DFT (r2SCAN) run on Pt3Al in No. 140, Pb-for-Al substitution (PbAl), 1 in every 8 substituted finished: lattice constant a = 5.524 Å, lattice constant c = 7.893 Å, mean distance from the doped site to its 12 nearest neighbours = 2.860 Å, change in volume per atom = 2.038 %
hybrid DFT (HSE06) run on Mg4CuGa in C2/c, neutral Cu-on-Ga antisite, 24-atom cell, from the pure elements (remark: doubtful: it includes the strain energy of another functional's geometry) finished: formation energy = 0.29 eV
r2SCAN+SOC run on SrMgAu2Ga2 in No. 164, (10-10) surface, 15.4-Å-thick slab finished: density of states within about 0.2 eV of the Fermi level = 0.442 states/eV per atom
DFT-PBEsol run on rhombohedral perovskite KNbO3 finished: computed band gap = 2.17 eV
DFT (r2SCAN) run on V7Zn in No. 166, Al-for-Zn substitution (Al_{Zn}), 1 in every 4 substituted finished: density of states within about 0.4 eV of the Fermi level = 1.163 states/eV per atom
DFT-PBEsol run on PdAu2Zn6 in No. 12 finished: volume = 14.4 Å³/atom
PBEsol+D3(BJ) run on ordered GaAs0.75Sb0.25 in No. 25, Se-for-As substitution (SeAs) (site 1 of 2), 1 in every 12 substituted (remark: doubtful: it includes the strain energy of another functional's geometry) finished: substitution energy = 0.30 eV
PET-MAD-S 1.6 (machine-learned potential) run on Ga3Al2PAs4 in No. 8 finished: elastic Debye temperature = 360.5 K
r2SCAN+SOC run on pyrite-type PdSe2, Re-for-Pd substitution (RePd), 1 in every 8 substituted finished: density of states within about 0.4 eV of the Fermi level = 0.540 states/eV per atom
hybrid DFT (HSE06) run on ZnSnPSb in No. 9, (010) surface, 8.4-Å-thick slab finished: electron affinity = 4.24 eV
DFT (r2SCAN) run on Mo2GaC MAX phase, Pd-for-Ga substitution (PdGa), 1 in every 8 substituted finished: lattice constant a = 3.041 Å, lattice constant c = 13.23 Å, mean distance from the doped site to its 12 nearest neighbours = 2.924 Å, change in volume per atom = -0.131 %
N12 run on AuCu2Sn3 in No. 164, neutral Au self-interstitial (Au_{i}), 36-atom simulation cell, with respect to the elemental phases (remark: doubtful: it includes the strain energy of another functional's geometry) finished: formation energy = 0.05 eV